Crystal  Space group  Method  Result
Ca3AuAl3Sn2 intermetallic  P-62m  r²SCAN  R(450 nm) 56 %; R(550 nm) 59 %; R(633 nm) 59 %; R(650 nm) 57 %
Nb2Fe3Ni intermetallic  P63/mmc  r²SCAN  unscreened free-electron (Drude) plasma energy 2.02 eV; smallest principal value of unscreened ħω_p 1.26 eV; lowest plasmon energy 9.57 eV; plasmonic quality factor −ε1/ε2 at 633 nm 0.16; opaque-surface solar absorptance α_sol 34 %; T_lum (film thickness 10 nm) 13 %